formula & symmetry & theory & formation enthalpy [eV per atom] & measured \\
\hline
Mg2Ga2Se2S3 & P-3m1 & r²SCAN+rVV10 & -1.18 & - \\
TaCu3Se3S & R3m, rhombohedral & r2SCAN & -0.63 & - \\
PbSb2Te4 & R-3m, rhombohedral & r²SCAN+rVV10 & -0.23 & - \\
Fe2Si (diiron silicide) & P-3m1, trigonal & r2SCAN & -0.21 & Fe2Si (phase not stated): formation enthalpy -77.9 kJ/mol \\
PbMgF6 & R-3 & r2SCAN & -2.76 & - \\
eta-carbide Al2NiTi3C & - & r2SCAN & -0.75 & - \\
Co2N (dicobalt nitride) & Pnnm, orthorhombic & r2SCAN & 0.19 & - \\
PtCoCuS4 & Imma, orthorhombic & r2SCAN & -0.52 & - \\
CuBiO2 & P21/m, monoclinic & r²SCAN+rVV10 & -1.00 & - \\
α-cristobalite silicon(IV) oxide & - & r2SCAN & -3.02 & formation enthalpy -3.142 eV/atom (α-cristobalite, 298 K) \\
MnCu3Se4 & P-43m, cubic & r2SCAN & -0.36 & - \\
ZnAg2GeTe4 & I-4, tetragonal & r²SCAN+rVV10 & -0.18 & - \\
PdMnF6 & R-3, rhombohedral & r²SCAN+U & -2.10 & - \\
PdBaF4 & I4/mcm, tetragonal & r2SCAN & -2.82 & - \\
BaGeN2 & Cmce, orthorhombic & r2SCAN & -0.69 & - \\
LiTcO4·3H2O & P63mc & r²SCAN+rVV10 & -1.37 & - \\
LiMnPO4 (lithium manganese(II) phosphate) & Cmcm, orthorhombic & r²SCAN+U & -2.52 & - \\
SnTi2O6 & P-31m, trigonal & r2SCAN & -2.79 & - \\
CoGeB2O6 & R-3, rhombohedral & r²SCAN+U & -2.18 & - \\
brucite-type nickelous hydroxide & - & r²SCAN+U+rVV10 & -1.16 & formation enthalpy -529.7 kJ/mol (298 K) \\
BiAgSCl2 & Cmcm, orthorhombic & r2SCAN & -0.76 & - \\
MnCO3 & P2/c & r²SCAN+U & -1.82 & MnCO3 (R-3c): formation enthalpy -211.1 kcal/mol (298 K, precipitated) \\
TiP2Se6 & R3 & r²SCAN+rVV10 & -0.51 & - \\
Hf2C & Fd-3m & r2SCAN & -0.77 & - \\